First-principles data

Calculations on Al4 Ca1 (space group I4/mmm) (Ca excess of 0.2 at.%) with RPBE + dilute-defect thermodynamics (remark: the same calculation in r2SCAN missed its lab check on diffusion in compounds; a lower path may exist) yield an effective activation energy at 300 °C of diffusion by the Ca interstitial, formation plus migration (along c) of 3.40 eV.